Calculated properties

According to DFT (r2SCAN), Ca$_2$AuP in Fm$\bar{3}$m has a C11 of 136 GPa, a C12 of 20.8 GPa and a C44 of 22.9 GPa. According to DFT (r2SCAN), V$_3$CoN in Cmcm has a C44 of 99.5 GPa, a C55 of 119 GPa and a C66 of 136 GPa. According to DFT (r2SCAN), Pt$_4$Ge$_3$Si in Pm has a C44 of 78.9 GPa, a C55 of 88.0 GPa, a C66 of 53.3 GPa, a C15 of 2.7 GPa, a C25 of 2.1 GPa and a C35 of -6.1 GPa. At the r2SCAN+U level, Ca$_2$NbVO$_6$ in P$\bar{1}$ shows a C11 of 283 GPa, a C12 of 118 GPa, a C13 of 121 GPa, a C22 of 287 GPa, a C23 of 120 GPa and a C33 of 314 GPa. At the DFT (r2SCAN) level, MgMnAu$_6$ in C2/m shows a C44 of 38.8 GPa, a C55 of 28.8 GPa, a C66 of 44.2 GPa, a C15 of -10.2 GPa, a C25 of 3.1 GPa and a C35 of 11.5 GPa. At the r2SCAN+U+rVV10 level, TlV$_2$Cl$_8$ in C2/m shows a C46 of -3.0 GPa. At the DFT (r2SCAN) level, Sr$_2$Pd$_3$AuGe$_4$ in P$\bar{4}$m2 shows a C11 of 140 GPa, a C12 of 47.1 GPa, a C13 of 80.0 GPa, a C33 of 130 GPa, a C44 of 38.8 GPa and a C66 of 18.2 GPa. At the DFT (r2SCAN) level, HfZr5In3 in P63/mcm shows a C11 of 180 GPa, a C12 of 97.7 GPa, a C13 of 47.1 GPa, a C33 of 210 GPa and a C44 of 49.9 GPa. At the DFT (r2SCAN) level, ScHfPt$_4$Si$_2$ in Amm2 shows a C44 of 86.5 GPa, a C55 of 71.0 GPa and a C66 of 96.0 GPa. At the r2SCAN+rVV10 level, Y4BiSb2As in P2/m shows a C46 of 19.3 GPa. According to DFT (r2SCAN), La3Y2Au3 in Immm has a C44 of 20.3 GPa, a C55 of 18.0 GPa and a C66 of 27.1 GPa. At the r2SCAN+U+rVV10 level, Co(H$_2$PO$_4$)$_2$·2H$_2$O in P2$_1$/c shows a C46 of -0.6 GPa. According to r2SCAN+rVV10, SrZnSb in C2/m has a C11 of 106 GPa, a C12 of 27.9 GPa, a C13 of 18.4 GPa, a C22 of 69.7 GPa, a C23 of 26.0 GPa and a C33 of 70.4 GPa. At the DFT (r2SCAN) level, V3Cr3C in Fd-3m shows a C11 of 450 GPa, a C12 of 162 GPa and a C44 of 133 GPa. According to DFT (r2SCAN), Ba3Nb2O2(PO4)4 in P-1 has a C11 of 97.9 GPa, a C12 of 36.7 GPa, a C13 of 29.7 GPa, a C22 of 102 GPa, a C23 of 45.3 GPa and a C33 of 94.0 GPa. According to DFT (r2SCAN), Ti2W7 in P-3m1 has a C11 of 373 GPa, a C12 of 217 GPa, a C13 of 197 GPa, a C33 of 420 GPa, a C44 of 100 GPa and a C14 of -16.0 GPa. According to DFT (r2SCAN), MoNiPt in Imm2 has a C44 of 164 GPa, a C55 of 74.0 GPa and a C66 of 162 GPa. According to DFT (r2SCAN), Sm$_2$Ru$_5$Ga$_9$ in I4/mmm has a C11 of 242 GPa, a C12 of 107 GPa, a C13 of 98.8 GPa, a C33 of 250 GPa, a C44 of 94.2 GPa and a C66 of 99.9 GPa. According to DFT (r2SCAN), PdAu$_5$Zn$_4$ in P4/mmm (remark: elastically unstable) has a C11 of 139 GPa, a C12 of 142 GPa, a C13 of 142 GPa, a C33 of 149 GPa, a C44 of 55.3 GPa and a C66 of 57.2 GPa. At the r2SCAN+rVV10 level, InZr$_2$Te$_4$ in P2/m shows a C46 of -2.0 GPa. According to DFT (r2SCAN), ZrNi$_4$Cu in F$\bar{4}$3m has a C11 of 298 GPa, a C12 of 144 GPa and a C44 of 100 GPa. At the DFT (r2SCAN) level, tricalcium diborate in P$\bar{1}$ shows a C44 of 48.1 GPa, a C55 of 55.5 GPa, a C66 of 76.6 GPa, a C14 of -1.9 GPa, a C15 of -30.2 GPa and a C16 of 9.5 GPa. According to r2SCAN+U, RbCoF4 in P-1 has a C11 of 57.7 GPa, a C12 of 16.9 GPa, a C13 of 25.0 GPa, a C22 of 36.9 GPa, a C23 of 21.0 GPa and a C33 of 27.0 GPa. According to DFT (r2SCAN), Nb$_6$C$_3$N in R3 has a C11 of 447 GPa, a C12 of 166 GPa, a C13 of 197 GPa, a C33 of 434 GPa, a C44 of 108 GPa and a C14 of -16.4 GPa.